BaSeSO6 (R3), +1.6% biaxial strain in the (0001) plane by PET-OMAD-S+D3(BJ) (machine-learned potential) → softest optical mode frequency at q = 0 (negative if unstable) 43.36 1/cm
Ir2FeMo (I-4m2) by DFT (r2SCAN) → volume per atom 13.5 Å^3/atom
NaAgCdSiO4 (I-4) by evGW0@PBEsol → calculated minimum direct band gap 3.200 eV
PdSrTe (F-43m) by GW (G0W0 from r2SCAN) → calculated band-gap energy 0.67 eV